Calculated properties

aqueous oxidation of the Si-Si bond of SiF3-SiH2PH2 (a cluster model of phosphorus-doped silicon) by H2O2, extra explicit H2O: 3, etchant: 1 mol/L, reaction type: multistep oxidation
functional: LC-ωPBE-D3(BJ)/SMD//B3LYP-D4
remark: this method missed its lab check
ΔG‡ at 25 °C (maximum rise in G from the reactants or any prior minimum): 74.6 kJ mol⁻¹
common logarithm of the transition-state theory (TST) rate per bond per second in 1 molar etchant at 25 °C: -0.3

Si-Si bond oxidation by H₂O₂ in water (silicon cluster model Si(SiH₃)₂(OH)-SiH₃), with 4 more explicit water molecules and 1 mol dm⁻³ etchant, oxidation in more than one step, not the most favourable route found
functional: ωB97M-V/SMD//B3LYP-D4
remark: this method missed its lab check
ΔG‡ at 25 °C (maximum rise in G from the reactants or any prior minimum): 92.2 kJ mol⁻¹

Si-N bond cleavage in Si(NH₂)₂(OH)-N(SiH₃)₂ (silicon nitride cluster model) by HO₂⁻ in water, O-O bond of HO₂⁻ retained, 3 added explicit waters, c(etchant) = 1 mol/L, associative path instead of the lowest path located
functional: ωB97M-V/SMD//B3LYP-D4
remark: this method missed its lab check; ωB97M-V's Si-N barriers are far below those from measured etch rates
ΔG‡ at 25 °C (maximum rise in G from the reactants or any prior minimum): 56.4 kJ mol⁻¹

the aqueous cleavage of the B-O bond of B(OH)F-OSi(OH)3 (a cluster model of borosilicate glass) by two HF, 3 further explicit waters, etchant at 1 mol/L, its parts already together, an alternative to the lowest path found, associative path
functional: ωB97M-V/SMD//B3LYP-D4
remark: this method missed its lab check
ΔG‡ at 25 °C (maximum rise in G from the reactants or any prior minimum): 39.8 kJ mol⁻¹

cleavage of the Si–O bond in the cluster model Si(NH₂)₂(OH)–OSiH₃ of silicon oxynitride by HF with H₃PO₄ in water, extra explicit H2O: 3, etchant: 1 mol/L, preassociated, mechanism: associative
functional: r²SCAN-D4/SMD//B3LYP-D4
remark: this method missed its lab check; probably overstates the barrier, as another protonated group would leave first
activation free energy at 25 °C (largest rise from the reactants or any earlier minimum, on or off the pathway): 60.9 kJ mol⁻¹
log10 of the per-bond transition state theory rate in s⁻¹ at 25 °C with 1 M preformed etchant complex: 2.1

cleavage of the Si–Si bond in the Si cluster model SiF₃-SiH₂F by aqueous F⁻, 3 added explicit waters, c(etchant) = 1 mol/L, associative path instead of the lowest path located
functional: DLPNO-CCSD(T)/CBS//B3LYP-D4 plus ωB97M-V/SMD solvation
remark: this method missed its lab check; rough, as a constrained structure stands in for a saddle
ΔG‡ at 25 °C (maximum rise in G from the reactants or any prior minimum): 83.2 kJ mol⁻¹

aqueous cleavage of the Ge-O bond of GeH2(GeH3)-OH (a cluster model of germanium) by acid hydrolysis with H3O⁺, 3 added explicit waters, c(etchant) = 1 mol/L, along the associative path
functional: ωB97M-V/C-PCM//B3LYP-D4
remark: this method missed its lab check; rough, as its top isn't a saddle
ΔG‡ at 25 °C (maximum rise in G from the reactants or any prior minimum): 42.5 kJ mol⁻¹
common logarithm of the transition-state theory (TST) rate per bond per second in 1 molar etchant at 25 °C: 5.3

the aqueous oxidation of the Ge-Si bond of Ge(SiH3)3-SiH3 (a cluster model of SiGe) by ClO⁻, 3 further explicit waters, etchant at 1 mol/L, an alternative to the lowest path found, one-step oxidation
functional: LC-ωPBE-D3(BJ)/SMD//B3LYP-D4
remark: this method missed its lab check; only the oxidant's O transfer was searched, and its Cl transfer may be much faster; ωB97M-V's barriers for Ge and SiGe are far above those from measured etch rates
ΔG‡ at 25 °C (maximum rise in G from the reactants or any prior minimum): 61.8 kJ mol⁻¹

the aqueous cleavage of the Ge-Si bond of Ge(SiH3)3-SiH3 (a cluster model of SiGe) by HF with H3O⁺, 3 further explicit waters, etchant at 1 mol/L, its parts already together, direct path with no adduct
functional: ωB97M-V/SMD//B3LYP-D4
remark: this method missed its lab check; a lower path may exist; ωB97M-V's barriers for Ge and SiGe are far above those from measured etch rates
ΔG‡ at 25 °C (maximum rise in G from the reactants or any prior minimum): 198.6 kJ mol⁻¹
log10 of the per-bond transition state theory rate in s⁻¹ at 25 °C with 1 M preformed etchant complex: -22.0

the aqueous cleavage of the Sc-O bond of ScF2(H2O)-OSc(OH)2(H2O) (a cluster model of Sc2O3) by H3PO4, 3 further explicit waters, etchant at 1 mol/L, an alternative to the lowest path found, a path on which the metal first binds the new group
functional: PBE0-D3(BJ)/SMD//B3LYP-D4
remark: this method missed its lab check; the metal has fewer neighbors than in many solids, so may react far more easily than its film; the metal may hold too few waters; ωB97M-V's barriers on metals are below measured ones; forms with a further bridge, which can be much lower, were left out
ΔG‡ at 25 °C (maximum rise in G from the reactants or any prior minimum): 41.2 kJ mol⁻¹

NH₂OH-induced In-O bond rupture in the In(OH)₂(H₂O)-OIn(OH)₂(H₂O) cluster model of In₂O₃ in aqueous media with the reagent's O as the donor atom, with 3 more explicit water molecules and 1 mol dm⁻³ etchant, entering group attaches to the metal first, not the most favourable route found
functional: r²SCAN-D4/SMD//B3LYP-D4
remark: this method missed its lab check; the metal has fewer neighbors than in many solids, so may react far more easily than its film; the metal may hold too few waters; ωB97M-V's barriers on metals are below measured ones; forms with a further bridge, which can be much lower, were left out
ΔG‡ at 25 °C (maximum rise in G from the reactants or any prior minimum): 42.9 kJ mol⁻¹

aqueous oxidation of the Si-P bond of SiH2(OH)-PH2 (a cluster model of phosphorus-doped silicon) by H2O2 with HF, 3 additional explicit waters, 1 M preassociated etchant, alternative (not the lowest) path, multistep oxidation
functional: LC-ωPBE-D3(BJ)/SMD//B3LYP-D4
remark: this method missed its lab check
ΔG‡ at 25 °C (maximum rise in G from the reactants or any prior minimum): 127.8 kJ mol⁻¹

the aqueous cleavage of the Ge-Ge bond of Ge(OH)3-GeH3 (a cluster model of germanium) by OH⁻ with N(CH3)4⁺, 3 further explicit waters, etchant at 1 mol/L, its parts already together, associative path
functional: ωB97M-V/C-PCM//B3LYP-D4
remark: this method missed its lab check; ωB97M-V's barriers for Ge and SiGe are far above those from measured etch rates
ΔG‡ at 25 °C (maximum rise in G from the reactants or any prior minimum): 58.4 kJ mol⁻¹
log10 of the per-bond transition state theory rate in s⁻¹ at 25 °C with 1 M preformed etchant complex: 2.6

aqueous cleavage of the Si-O bond of SiF3-OAl(OH)3⁻ (a cluster model of a silicate of Al) by water, in neat water with 3 additional explicit waters, associative route
functional: LC-ωPBE-D3(BJ)/SMD//B3LYP-D4
remark: this method missed its lab check; the metal has fewer neighbors than in many solids, so may react far more easily than its film; the metal may hold too few waters; forms with a further bridge, which can be much lower, were left out
ΔG‡ at 25 °C (maximum rise in G from the reactants or any prior minimum): 49.7 kJ mol⁻¹
common logarithm of the transition-state theory (TST) rate per bond per second in pure water at 25 °C: 4.1

Si–Si oxidation reaction between the HO₂⁻ anion and the Si(SiH₃)(OH)₂–SiH₃ molecular cluster model of silicon in water, extra explicit H2O: 4, etchant: 1 mol/L, reaction type: multistep oxidation
functional: ωB97M-V/C-PCM//B3LYP-D4
remark: this method missed its lab check
ΔG‡ at 25 °C (maximum rise in G from the reactants or any prior minimum): 28.6 kJ mol⁻¹
common logarithm of the transition-state theory (TST) rate per bond per second in 1 molar etchant at 25 °C: 7.8

Si-H scission by F⁻(aq) (SiGe model cluster: SiH(GeH₃)(OH)-H), 3 added explicit waters, c(etchant) = 1 mol/L, along the associative path
functional: LC-ωPBE-D3(BJ)/SMD//B3LYP-D4
remark: this method missed its lab check; rough, as its top isn't a saddle
ΔG‡ at 25 °C (maximum rise in G from the reactants or any prior minimum): 93.3 kJ mol⁻¹
common logarithm of the transition-state theory (TST) rate per bond per second in 1 molar etchant at 25 °C: -3.6

aqueous TaO(OH)₂-OTaO(OH)₂ + OH⁻ reaction (Ta–O cleavage, Ta₂O₅ cluster model), explicit solvation by 6 extra waters, 1 molar etchant, hydrolytic mechanism
functional: PBE0-D3(BJ)/SMD//B3LYP-D4
remark: this method missed its lab check; the metal has fewer neighbors than in many solids, so may react far more easily than its film; the metal may hold too few waters; ωB97M-V's barriers on metals are below measured ones; forms with a further bridge, which can be much lower, were left out
ΔG‡ at 25 °C (maximum rise in G from the reactants or any prior minimum): 55.0 kJ mol⁻¹
common logarithm of the transition-state theory (TST) rate per bond per second in 1 molar etchant at 25 °C: 3.2

the aqueous oxidation of the Si-Si bond of SiH(SiH3)2-SiH3 (a cluster model of silicon) by H2O2, 4 further explicit waters, etchant at 1 mol/L, multistep oxidation
functional: PBE0-D3(BJ)/SMD//B3LYP-D4
remark: this method missed its lab check
ΔG‡ at 25 °C (maximum rise in G from the reactants or any prior minimum): 120.0 kJ mol⁻¹
common logarithm of the transition-state theory (TST) rate per bond per second in 1 molar etchant at 25 °C: -8.2

aqueous reaction in which a water molecule, assisted by HF, cleaves the Si-Cl bond of SiCl₂(OH)-Cl, 3 added explicit waters, c(etchant) = 1 mol/L, associative path instead of the lowest path located
functional: ωB97M-V/SMD//B3LYP-D4
remark: this method missed its lab check
ΔG‡ at 25 °C (maximum rise in G from the reactants or any prior minimum): 50.7 kJ mol⁻¹

the aqueous cleavage of the Si-Si bond of Si(OH)3-SiH2BH3⁻ (a cluster model of boron-doped silicon) by OH⁻, 3 further explicit waters, etchant at 1 mol/L, an alternative to the lowest path found, associative path
functional: ωB97M-V/C-PCM//B3LYP-D4
remark: this method missed its lab check; continuum solvation is poor at so high a charge
ΔG‡ at 25 °C (maximum rise in G from the reactants or any prior minimum): 79.4 kJ mol⁻¹

Ge-Ge bond-breaking attack of HF₂⁻(aq) on the Ge(GeH₃)(OH)₂-GeH₃ cluster model of germanium, no further explicit solvent waters, etchant at 1 M, associative pathway
functional: ωB97M-V/SMD//B3LYP-D4
remark: this method missed its lab check; with so few waters the barrier may be far off; ωB97M-V's barriers for Ge and SiGe are far above those from measured etch rates
ΔG‡ at 25 °C (maximum rise in G from the reactants or any prior minimum): 101.6 kJ mol⁻¹
common logarithm of the transition-state theory (TST) rate per bond per second in 1 molar etchant at 25 °C: -5.0
log_10 of the second-order transition-state theory rate constant per bond in M⁻¹ s⁻¹ (25 °C, dilute limit): -5.0

aqueous-phase Si–Br bond cleavage by H2O in a Si(SiH₃)₃–Br cluster representing silicon after halogen etching, etchant at 1 mol/L, no additional explicit waters, direct adduct-free path
functional: ωB97M-V/C-PCM//B3LYP-D4
remark: this method missed its lab check; rough, as its top isn't a saddle
ΔG‡ at 25 °C (maximum rise in G from the reactants or any prior minimum): 93.6 kJ mol⁻¹
common logarithm of the transition-state theory (TST) rate per bond per second in pure water at 25 °C: -3.6

Ge-Si bond oxidation by H₂O₂ + F⁻ (aqueous, SiGe cluster model GeH(SiH₃)(OH)-SiH₃), 3 extra explicit H2O, preassociated etchant at 1 mol/L, multistep oxidation
functional: r²SCAN-D4/SMD//B3LYP-D4
remark: this method missed its lab check; ωB97M-V's barriers for Ge and SiGe are far above those from measured etch rates
ΔG‡ at 25 °C (maximum rise in G from the reactants or any prior minimum): 57.4 kJ mol⁻¹
log10 of the per-bond transition state theory rate in s⁻¹ at 25 °C with 1 M preformed etchant complex: 2.7

Si–Si oxidation reaction between the HO₂⁻ anion and the SiH₂(SiH₃)–SiH₃ molecular cluster model of silicon in water, 1 further explicit water, etchant at 1 mol/L, an alternative to the lowest path found, multistep oxidation
functional: ωB97M-V/SMD//B3LYP-D4
remark: this method missed its lab check; with so few waters the barrier may be far off
ΔG‡ at 25 °C (maximum rise in G from the reactants or any prior minimum): 46.3 kJ mol⁻¹

aqueous cleavage of the Hf-O bond in Hf(OH)₃-OZr(OH)₃ (cluster model of doped or mixed HfO₂) by HF with H₃O⁺, pathway via initial coordination of the entering group to the metal, an alternative to the lowest one located, 3 additional explicit waters, preassembled etchant at 1 mol/L
functional: ωB97M-V/SMD//B3LYP-D4
remark: this method missed its lab check; the metal has fewer neighbors than in many solids, so may react far more easily than its film; the metal may hold too few waters; ωB97M-V's barriers on metals are below measured ones; forms with a further bridge, which can be much lower, were left out
ΔG‡ at 25 °C (maximum rise in G from the reactants or any prior minimum): 60.2 kJ mol⁻¹

wet HF + H₃PO₄ etching of the Si–O bond in Si(OH)₂–O of the cyclic strained-SiO₂ model Si(OH)₂O(SiH₂O), aqueous, extra explicit H2O: 3, etchant: 1 mol/L, preassociated, mechanism: associative
functional: r²SCAN-D4/SMD//B3LYP-D4
remark: this method missed its lab check
ΔG‡ at 25 °C (maximum rise in G from the reactants or any prior minimum): 13.6 kJ mol⁻¹
log10 of the per-bond transition state theory rate in s⁻¹ at 25 °C with 1 M preformed etchant complex: 10.4

reaction of HCl with YF₂(H₂O)–OY(OH)₂(H₂O) (model compound for Y₂O₃) that cleaves the Y–O linkage in aqueous solution, route starting with metal binding of the new group, in 1 M pre-associated etchant with 3 extra explicit solvent waters
functional: LC-ωPBE-D3(BJ)/SMD//B3LYP-D4
remark: this method missed its lab check; the metal has fewer neighbors than in many solids, so may react far more easily than its film; the metal may hold too few waters; ωB97M-V's barriers on metals are below measured ones; forms with a further bridge, which can be much lower, were left out
ΔG‡ at 25 °C (maximum rise in G from the reactants or any prior minimum): 40.2 kJ mol⁻¹
log10 of the per-bond transition state theory rate in s⁻¹ at 25 °C with 1 M preformed etchant complex: 5.7

the aqueous cleavage of the Si-O bond of Si(CH3)F2-OSiH3 (a cluster model of a low-k organosilicate) by HF, 3 further explicit waters, etchant at 1 mol/L, an alternative to the lowest path found, associative path
functional: ωB97M-V/C-PCM//B3LYP-D4
remark: this method missed its lab check
ΔG‡ at 25 °C (maximum rise in G from the reactants or any prior minimum): 62.4 kJ mol⁻¹

the aqueous cleavage of the In-N bond of In(NH2)2(NH3)-NHIn(NH2)2(NH3) (a cluster model of InN) by water, 3 further explicit waters, in pure water, hydrolysis
functional: ωB97M-V/SMD//B3LYP-D4
remark: this method missed its lab check; the metal has fewer neighbors than in many solids, so may react far more easily than its film; the metal may hold too few waters; ωB97M-V's barriers on metals are below measured ones; forms with a further bridge, which can be much lower, were left out
ΔG‡ at 25 °C (maximum rise in G from the reactants or any prior minimum): 42.7 kJ mol⁻¹
common logarithm of the transition-state theory (TST) rate per bond per second in pure water at 25 °C: 5.3

aqueous-phase Si–Si bond scission in the SiHF₂-SiH₃ cluster model of Si through acid hydrolysis by H₃O⁺, extra explicit waters: 3, etchant: 1 M, mechanism: direct (no adduct), path: alternative to the lowest found
functional: ωB97M-V/SMD//B3LYP-D4
remark: this method missed its lab check; probably too high, as the hydronium must stay beside the bond
ΔG‡ at 25 °C (maximum rise in G from the reactants or any prior minimum): 154.1 kJ mol⁻¹

aqueous cleavage of the Ge-O bond of GeH2(GeH3)-OH (a cluster model of germanium) by water, in neat water with 3 additional explicit waters, associative route
functional: LC-ωPBE-D3(BJ)/SMD//B3LYP-D4
remark: this method missed its lab check
ΔG‡ at 25 °C (maximum rise in G from the reactants or any prior minimum): 101.3 kJ mol⁻¹
common logarithm of the transition-state theory (TST) rate per bond per second in pure water at 25 °C: -4.9

wet HF + HCl etching of the Si–O bond in Si(OH)₂–O of the cyclic strained-SiO₂ model Si(OH)₂O(SiH₂O), aqueous, extra explicit H2O: 3, etchant: 1 mol/L, preassociated, mechanism: associative
functional: LC-ωPBE-D3(BJ)/SMD//B3LYP-D4
remark: this method missed its lab check
ΔG‡ at 25 °C (maximum rise in G from the reactants or any prior minimum): 31.3 kJ mol⁻¹
log10 of the per-bond transition state theory rate in s⁻¹ at 25 °C with 1 M preformed etchant complex: 7.3